Formula  Case  Method  Remark  Result
hexagonal NbN(10-10) on top of rhombohedral GeTe(11-20)  -  r2SCAN+rVV10 with HSE06 band edges  this method failed a lab check: a barrier's change between two metals on one substrate  Schottky barrier to the conduction band 0.91 eV
P-4m2 Ga2AsP(100) [zincblende (110)] on P4/nmm PrOI(001)  -  r2SCAN+rVV10 with HSE06 band edges  4f levels left out  VBO (film − the substrate) 1.43 eV; CBO (film − the substrate) -1.13 eV
GaTe/HfSSe vdW heterojunction  -  r2SCAN+rVV10  -  binding energy Eb 13.04 meV/Å²; interlayer distance 3.637 angstrom; interface dipole barrier -0.121 eV
P in place of Si at the interface of ZrSi2(010) on Si(001)  1.69×10¹⁴ per cm²  DFT (r2SCAN)  the contact is strongly strained; an idealized interface; this method failed its lab check  E(Si site, interior of Si) − E(main interface site) 0.63 eV; E(Si site, 7th Si atomic layer) − E(main interface site) 0.59 eV; relative energy (Si site in the 3rd Si atomic layer vs. main interface site) 0.43 eV; substitutional impurity energy in the second atomic plane of silicon, referenced to the principal interface site 0.38 eV; energy difference ΔE for Si-site substitution in the first Si atomic layer, measured from the main interface site 0.02 eV; relative energy (Si site in the 2nd atomic layer of ZrSi2 vs. main interface site) 0.08 eV
cubic CdTe(110)/cubic SrTiO3(110) heterojunction  -  r2SCAN+rVV10 with HSE06 band edges  -  VBO (film − the substrate) 2.20 eV; CBO (film − the substrate) 0.15 eV
crystalline Hf3Nb/HfO2 stack, with 2 O/nm² at the interface  -  DFT (r2SCAN)  a learned potential made the glass; this method failed its lab check  effective work function 3.572 eV
hexagonal C(0001) on top of trigonal HfS2(0001)  -  r2SCAN+rVV10 with HSE06 band edges  this method failed a lab check: a barrier's change between two metals on one substrate  Schottky barrier to the conduction band 0.27 eV; Schottky barrier to the valence band 1.58 eV
I4/mmm Rb2HgO2(001) on Fm-3m NiO(100)  -  r2SCAN+rVV10  -  work per unit area to separate the interface into two free surfaces 0.46 J/m^2; shortest interfacial contact distance 2.43 angstrom; potential step due to the interface dipole -2.77 eV